First-principles data

formula, system, functional, remark, free-surface segregation energy from a substitutional site in bulk Ru (negative if bound) (solute on the Ru fracture surface) [eV]
"Pt at the Ru/TiN coincidence phase boundary, (0001) plane of Ru against the Ti-terminated (111) plane of TiN", "A = 1.01 nm² per solute, coincidence lattice of 16:13 surface meshes, azimuthal rotation 13.9°, TiN strained by 0.3% and 0.3%", DFT-r2SCAN, "not checked against measurements; an idealized interface, with no sites tried inside the TiN; the conductor would break within itself first", -0.68